With r2SCAN+rVV10, we obtain for H substituting for O at the 180° domain wall on (010) in ferroelectric orthorhombic (Pca2_1) HfO2 (with the tetragonal pattern kept and the polar layers in register, charge +1, defect at (0.25, 0.25, 0.25) of the non-polar parent's cell, 4-fold O site, one defect per 53 Å² of wall) a minimum H bond length at the lowest-energy domain-wall site of 2.02 Å, a QTAIM (Bader) net charge of H at its lowest-energy position at the domain wall of -0.64 e, a minimum H bond length in the lower-energy domain of 2.10 Å and a Bader charge of H in its preferred domain of -0.65 e.